Simulation summary

amorphous InGaZnO4, O atom (bonded to 3 In and 1 Zn; 3.48 Å from the defect) at interstitial H (charge +1; as a hydroxyl; nearest metals Ga at 2.3 Å, Zn at 2.5 Å, Zn at 2.5 Å, In at 2.6 Å and Zn at 2.7 Å) / r²SCAN (remark: not checked against measurements; a learned potential made the glass; without the cell's charged background, about 0.2 eV higher per unit of positive charge; with the core hole its sign may differ) / O 1s BE shift (initial state only) vs. mean O BE of the defect-free film -0.25 eV / change in the atom's initial-state O 1s binding energy on introducing the defect 0.07 eV
missing O atom near the interface of noncrystalline Al2O3 with the β-Ga2O3(-201) surface, at a depth of 3.4 Å in amorphous Al2O3 from interface 2, 3-fold coordinated by Al / HSE (remark: one site in one model; shallow levels aren't counted; a nearby site is lower; a lower state of another sort isn't counted; a lower structure may be missing) / stable charge across the gap of β-Ga2O3 2 e
subsurface interstitial O under the Cu(111) surface, 2.0 O atoms/nm², most stable site 2.15 to 4.3 Å deep / rev-vdW-DF2 / height of the oxygen atom over the uppermost atoms of the pristine surface -3.03 Å / distance between O and the closest Cu atom 1.98 Å / O Bader charge -1.08 e
shorted metal-ferroelectric-metal structure of Pca2_1 Hf0.5Zr0.5O2(111) with Ru(0001) as top and bottom electrodes, 6 cation planes thick, ordered alloy, hcp Ru strained to fit the film, abrupt single-domain model, polarization counted from cubic fluorite, with Y in place of all the outermost cations and 1/2 O removed for each outermost cation at its top interface / PBEsol with a finer k-mesh on r²SCAN+rVV10 geometries (remark: not checked against measurements) / up-polarity energy with respect to down polarity -0.13 J/m2
a 2-atom Ru cluster on Pt(111), lowest form found, unreacted with the surface / r²SCAN+rVV10 (remark: this method missed its lab check; the program warned about an electronic state; its magnetic state differs between methods) / formation energy per atom with respect to bulk metal 1.74 eV / cluster binding energy per atom with respect to atoms in vacuum (> 0 if bound) 4.93 eV
B-tantalum pentoxide (C2/c), silver dopant on a tantalum site / HSE (remark: a further charge may be stable; the carriers may be the host's own; a charge may not be stable) / highest stable charge q 4 e
an isolated pair of neutral Ga and Ta atoms, lowest electronic state found, head-on collision, by centre-of-mass energy / scalar-relativistic ωB97M-V (remark: not checked against measurements; lacks spin-orbit coupling, which matters here) / distance of closest approach r0 at E = 1 eV 2.011 Å / distance of closest approach r0 at E = 3 eV 1.869 Å / distance of closest approach r0 at E = 10 eV 1.639 Å / distance of closest approach r0 at E = 30 eV 1.391 Å / distance of closest approach r0 at E = 100 eV 1.115 Å
the aqueous equilibrium [RuF(H2O)5]²⁺ + F⁻ ⇌ [RuF2(H2O)4]⁺ + H2O / r²SCAN-D4/SMD//B3LYP-D4 with 12 explicit outer waters (remark: the same calculation in ωB97M-V/SMD missed its lab check; the method's mean absolute error on like measurements is 1.9 log units) / base-10 logarithm of the binding constant K at 25 °C 2.0
Heusler InMgNi2, structure optimized with r2SCAN / LAK + Boltzmann transport with a constant mean free path (remark: not checked against measurements) / orbital MR (B ⊥ I, Bλ = 100 T nm, three-axis average) 1.2 % / orbital MR (B ⊥ I, Bλ = 1000 T nm, three-axis average) 24 % / longitudinal Lorentz-force magnetoresistance Δρ/ρ0 (three-axis mean, B × mean free path = 100 T nm) 0.16 % / longitudinal Lorentz-force magnetoresistance Δρ/ρ0 (three-axis mean, B × mean free path = 1000 T nm) 4.2 %
free-standing h-BN monolayer with one hexagonal ring removed and its 6 rim atoms each terminated with one H, plus one Ta adatom, at the site of strongest binding / r²SCAN+rVV10 (remark: a lower state that displaces an atom of the sheet isn't counted) / closest Ta–N distance 2.28 Å
missing O atom near the interface of amorphous Al2O3 with amorphous InGaZnO4, d = 3.9 Å from interface 2 into a-InGaZnO4, first shell 3 Ga / 1 Zn, EF = EV (a-InGaZnO4), μ ref. O2 molecule / HISS (remark: one site in one model; not checked against measurements) / formation energy for a defect charge of 0 4.55 eV
cobalt (Co) (P6_3/mmc), cleavage fracture on a (0001) plane decorated with Y_Co substitutional defects, Y coverage 4.78 atoms nm⁻² or 1 per 4 primitive 1×1 cells, no net cell charge, cleavage through a 1.98 Å interlayer gap / RPBE on rescaled PBEsol geometries (remark: not checked against measurements) / ideal work of separation to form two relaxed surfaces 1.783 J/m2
amorphous In-Ga oxide (In:Ga = 1:2), Ga atom (bonded to 5 O at 1.89 to 2.01 Å), defect-free, quenched sample 2 / r²SCAN with semicore states (remark: such values missed their lab check; a learned potential made the glass; the sign means little, as η is near 1) / ⁷¹Ga quadrupolar coupling constant C_Q 15.1 MHz
hydroxylated α-Al2O3(0001) surface (15.3 bridging OH nm⁻²), reaction O-H* + Al(OiPr)3 → O-Al(OiPr)2* + iPrOH (first ligand exchange), 1.37 nm² surface cell / HSE06-D3(BJ)//r²SCAN+rVV10 (remark: r2SCAN+rVV10 missed its lab check on barriers; other bonds change too) / effective energy barrier including the desorption step (largest climb from any state to any later state) 1.36 eV
gallium-doped Hf0.5Zr0.5O2 in the polar Pca2_1 phase, Ga on 6.25% of cation sites with compensating V_O on 1.56% of O sites, stress-free, one SQS (Hf15Zr15Ga2O63), homogeneous switching, polar layers become spacers and spacers become polar / r²SCAN+rVV10 / cell volume per cation at the saddle point 33.44 Å³ / computed E_gap (at the transition state) 4.18 eV
one bromine atom incorporated on the aluminum sublattice in the outermost plane of the aluminum-terminated (100) face of RuAl / rev-vdW-DF2 (remark: this method missed its lab check on pure metals; metastable, as the impurity lies over 1 eV lower away from the site) / Br_Al defect formation energy with chemical potentials fixed by gas-phase HBr minus ½ H2 for Br and the elemental solid for Al 1.76 eV / solute segregation energy (zero at the corresponding site 5.8 Å deep, negative where this site is more stable) -2.56 eV
gaseous TiCl(OH)3⁺, doublet, cation of: chlorotrihydroxotitanium / ωB97X-D3(BJ) / Hirshfeld charge on Ti 0.82 e / Hirshfeld charge on Cl 0.17 e / minimum q_Hirshfeld among the OH ligands -0.02 e / maximum Hirshfeld group charge q(OH) of an individual hydroxo ligand 0.06 e / Hirshfeld spin population on the Ti atom -0.03 / Hirshfeld spin population on the Cl atom 0.61
amorphous 1:2:1 indium-gallium-zinc oxide, O atom (bonded to 3 Ga; 2.67 Å from the defect) at an O vacancy holding two H (charge +2; as one H on metal and a hydroxyl; the missing O was bonded to 1 In, 2 Ga and 1 Zn; nearest metals Zn at 1.8 Å, In at 2.0 Å, Ga at 2.4 Å, Ga at 2.8 Å and Ga at 3.2 Å) / LAK on r²SCAN geometries (remark: such values missed their lab check; a learned potential made the glass; includes a lasting rearrangement of the glass) / ¹⁷O quadrupolar coupling constant C_Q 4.72 MHz
protonolysis reaction SiCl(CH3)3(g) + HCl(g) → SiCl2(CH3)2(g) + CH4(g) / transition-state theory with Eckart tunneling on PW6B95-D3(BJ)//ωB97X-D3(BJ) (remark: the same calculation in ωB97M-V missed its lab check on rates) / log10 k at 100 °C (high-pressure limit, k in cm³ molecule⁻¹ s⁻¹) -34.1 / log10 k at 200 °C (high-pressure limit, k in cm³ molecule⁻¹ s⁻¹) -29.7 / log10 k at 300 °C (high-pressure limit, k in cm³ molecule⁻¹ s⁻¹) -26.8 / log10 k at 400 °C (high-pressure limit, k in cm³ molecule⁻¹ s⁻¹) -24.8
otherwise H-passivated Si(001)-2×1 surface, reaction Ge2H6(g) → GeH3* + GeH3* (dissociative adsorption; GeH3 goes to the Si atom and GeH3 to the Ge atom) at the two atoms of one dimer (bare Si and bare Ge), 2.36 nm² surface cell / rev-vdW-DF2//r²SCAN+rVV10 (remark: r2SCAN+rVV10 missed its lab check on barriers; a lower path may exist; other bonds change too; the product isn't quite the equation's) / backward reaction barrier 1.20 eV
HNMe2 adsorbed on Si(111), with one H on each top Si atom, undissociated, 0.87 molecules/nm² / RPBE-D3//r²SCAN+rVV10 (remark: not checked against measurements) / adsorption energy E_ads (negative = exothermic) -0.25 eV
Al in place of Zr paired with a vacancy of O at the 180° domain wall on (100) in polar orthorhombic (Pca21) ZrO2, with the tetragonal pattern reversed and the polar layers in register, charge +1, defect at (0, 0, 0) and (0.25, -0.25, 0.25) of the non-polar parent's cell, 3-fold O site, one defect per 51 Å² of wall, wall moving with oxygen crossing the cation plane / r²SCAN+rVV10 (remark: not checked against measurements) / barrier to domain-wall motion in the defect-free reference, same wall area 0.077 eV
gas-phase electron-impact dissociative ionization e + BOF2 → BOF⁺ + F + 2e / ωB97M-V//ωB97X-D3(BJ) (remark: not checked against measurements) / thermochemical threshold at 0 K 16.06 eV
protonolysis reaction TaBr5(g) + HI(g) → TaBr4I(g) + HBr(g) / r²SCAN-D4//ωB97X-D3(BJ) (remark: the same calculation in ωB97M-V missed its lab check on transition metals' reaction enthalpies) / enthalpy change of the reaction at 298 K 12.8 kJ/mol